{"formula": "La1 Sb1 Sc1", "sg": "No. 139", "case": "single hafnium impurity atom", "xc": "r2SCAN+rVV10", "remark": "it replaces Sc", "dissolution enthalpy under solute-saturated conditions [eV]": 0.65, "ΔV on adding the solute [Å³ per solute atom]": -3.0, "solute magnetic moment [Bohr magnetons]": 0.6}
{"formula": "La2 O6 Rh1 Sr1", "sg": "No. 14", "case": "(10-1) face, terminated by O over O, O and La, from the bulk band edges", "xc": "r²SCAN", "CBM depth below vacuum [eV]": 3.55}
{"formula": "ZrO2", "sg": "Pca21", "case": "Sb on Zr's site", "xc": "r2SCAN with HSE06 band edges", "zero-phonon line for hole capture in charge state -1 [eV]": 2.93, "reorganization energy for hole capture by the q = -1 defect [eV]": 0.96, "average phonon energy for hole capture in charge state -1 [meV]": 63, "lower bound on the Huang–Rhys factor S for hole capture in charge state -1": 15.1, "classical energy barrier for hole capture by multiphonon emission at charge -1 [eV]": 1.01, "emission maximum assuming radiative hole capture by a center of charge -1 [eV]": 1.97}
{"formula": "As2 La3", "sg": "No. 166", "xc": "r2SCAN+rVV10", "exfoliation energy normalised by in-plane area [meV/Å²]": 79.8, "layer exfoliation energy (ΔE_exf) [meV/atom]": 257, "N(E_F) of the monolayer [per eV per atom]": 0.92, "work function of the layer [eV]": 3.19, "monolayer thickness between outermost atomic centers [angstrom]": 6.89}
{"formula": "orthorhombic magnesium silicon nitride", "case": "(110) face, terminated by MgN over Mg", "xc": "r²SCAN", "theoretical surface band gap [eV]": 2.22}
{"formula": "Al3 Ga2 O8", "sg": "No. 12", "case": "(001) face, terminated by half a plane of Al over Ga", "xc": "r²SCAN", "Al surface-atom displacement along the outward normal, referenced to the slab center [angstrom]": -0.86}
{"formula": "Ca1 Cu1 La1 Pt1", "sg": "No. 38", "case": "(001) face, terminated by La over Pt and, on the other side, terminated by Ca over Cu", "xc": "r²SCAN", "surface energy γ̄ (mean of top and bottom surfaces) [J/m^2]": 0.64, "half the trace of the mean surface stress tensor (tensile positive) [N/m]": 1.0}
{"formula": "bismuth platinate pyrochlore", "case": "bismuth-site vacancy (V_Bi)", "xc": "HSE06", "(0/-) CTL above the VBM [eV]": 0.02, "(0/-) CTL below the CBM [eV]": 2.07, "(-/2-) CTL above the VBM [eV]": 0.08, "(-/2-) CTL below the CBM [eV]": 2.01, "(2-/3-) CTL above the VBM [eV]": 0.19, "(2-/3-) CTL below the CBM [eV]": 1.90}
{"formula": "D03 LaMg3", "case": "(111) face, terminated by half a plane of Mg over Mg and La", "xc": "r²SCAN", "Mg surface-atom displacement along the outward normal, referenced to the slab center [angstrom]": -0.35}
{"formula": "Ba5 Mo2 N7", "sg": "No. 2", "case": "(001) face, terminated by MoN over BaN, from the bulk band edges", "xc": "HSE06", "CBM depth below vacuum [eV]": 1.90}
{"formula": "Ru7 W1", "sg": "No. 187", "case": "single silicon impurity atom", "xc": "r²SCAN", "remark": "it replaces Ru; with a chemical potential of -0.01 eV for the replaced atom", "solution energy relative to the elemental solute [eV]": -0.54}
{"formula": "O4 Sc2 Zn1", "sg": "No. 227", "case": "zinc on the scandium site (Zn_Sc)", "xc": "r2SCAN with HSE06 band edges", "remark": "further charges may be stable", "number of unpaired electrons (q = 0)": 1, "number of unpaired electrons (q = -1)": 0.00}
{"formula": "O6 Sn1 Sr4", "sg": "No. 167", "case": "(02-21) face, terminated by O over Sr2O (out of Sr2O2) and O and, on the other side, terminated by O (out of Sr2O2) over O and Sr", "xc": "r²SCAN", "surface energy γ̄ (mean of top and bottom surfaces) [J/m^2]": 1.16, "filled surface-state level above E_v [eV]": 0.64, "empty surface state depth below E_C [eV]": 0.63, "half the trace of the mean surface stress tensor (tensile positive) [N/m]": 0.4}
{"formula": "3R-molybdenum sulfide selenide", "sg": "No. 160", "case": "selenium on the molybdenum site (Se_Mo)", "xc": "DD-RSH-CAM", "(0/-) CTL above the VBM [eV]": 0.53, "(0/-) CTL below the CBM [eV]": 0.81, "(-/2-) CTL above the VBM [eV]": 1.24, "(-/2-) CTL below the CBM [eV]": 0.11}
{"formula": "Cu3 Sb4 Y3", "sg": "No. 220", "case": "(211) face, terminated by Cu over Sb, from the bulk band edges", "xc": "r²SCAN", "CBM depth below vacuum [eV]": 4.66}
{"formula": "CdZnSe2", "sg": "P3m1", "case": "(10-12) surface, ending in half a plane of Se over CdSe, from the bulk band edges", "xc": "r2SCAN+rVV10", "VBM depth below vacuum [eV]": 6.16}
{"formula": "V2RhC", "sg": "P63/mmc", "case": "neutral V vacancy, V-rich", "xc": "r²SCAN", "formation enthalpy [eV]": 3.77}
{"formula": "BaIn2O4", "sg": "P21/c", "case": "In on Ba's site, site 4e at 0.25 0.74 0.31", "xc": "DD-RSH-CAM", "(+/0) CTL above the VBM [eV]": 3.91, "(+/0) CTL below the CBM [eV]": 0.00}
{"formula": "pyrochlore scandium disilicate", "sg": "No. 227", "case": "interstitial hydrogen (H_i)", "xc": "r2SCAN with HSE06 band edges", "(+/-) CTL above the VBM [eV]": 3.84, "(+/-) CTL below the CBM [eV]": 1.83}
{"formula": "TiNbC2", "sg": "R-3m", "case": "(10-11) surface, ending in half a plane of Nb over C", "xc": "r²SCAN", "WF [eV]": 2.54}
{"formula": "BN", "case": "O migration by the interstitial mechanism, zinc-blende, charge 0", "xc": "RPA+ on r2SCAN's orbitals", "remark": "this method missed its lab check", "energy barrier for migration in three dimensions [eV]": 2.23}
{"formula": "As1 Ca8 I4 P3", "sg": "No. 166", "case": "arsenic-site vacancy (V_As)", "xc": "r2SCAN+rVV10 with HSE06 band edges", "remark": "further charges may be stable", "number of unpaired electrons (q = +2)": 1, "number of unpaired electrons (q = +1)": 0.00}
{"formula": "Bi3 S3 Se1", "sg": "No. 11", "case": "(001) face, terminated by Bi over 2 S", "xc": "r2SCAN+rVV10", "Bi surface-atom displacement along the outward normal, referenced to the slab center [angstrom]": -0.01}
{"formula": "α-quartz silica", "case": "vacancy-lithium pair (V_Si–Li_i)", "xc": "r²SCAN", "remark": "the host may rearrange around v_Si–Li_i(+1); the host may rearrange around v_Si–Li_i(0)", "(+/0) CTL above the VBM [eV]": 0.88}